DFT results

Formula & Space group & Theory & Result \\
\hline
trigonal Ac3Co2NaO9 & P321, no. 150 & HSE06 & calculated minimum direct energy gap 2.48 eV; calculated band gap with SOC 2.30 eV \\
tetragonal Co4CrMn3 & I4/mmm, no. 139 & r2SCAN & ħω_p 2.87 eV; Fermi velocity vF (rms) 2.81 ×10⁵ m/s; bulk resistivity × electron mean free path 19.9 ×10⁻¹⁶ Ω m²; min. plasma freq. 2.38 eV; ωp,max 3.09 eV; resistivity × MFP along the best axis 16.7 ×10⁻¹⁶ Ω m² \\
orthorhombic ScZr & Pnma, no. 62 & r2SCAN & density of states at the Fermi level 1.06 per eV per atom \\
orthorhombic LaPd5Sn2 & Immm, no. 71 & r2SCAN & NN Pd–Sn separation 2.60 Å; NN La–Pd separation 3.30 Å \\
hexagonal AgAuSe4Y2 & P-6m2, no. 187 & r2SCAN+rVV10 & avg. Bader vol. (Ag) 33.4 Å^3; avg. Bader vol. (Y) 15.2 Å^3; avg. Bader vol. (Au) 35.7 Å^3; avg. Bader vol. (Se) 34.9 Å^3 \\
orthorhombic As2Hf3 & Pnma, no. 62 & r2SCAN & elastic tensor component C44 99.7 GPa; elastic tensor component C55 68.1 GPa; elastic tensor component C66 94.7 GPa \\
YPtAl & P21/m & r2SCAN & avg. Bader vol. (Y) 15.1 Å^3; avg. Bader vol. (Pt) 34.3 Å^3; avg. Bader vol. (Al) 9.6 Å^3 \\
MnPd4In & C2/m & r2SCAN & NN Mn–Pd separation 2.73 Å; NN Pd–In separation 2.77 Å \\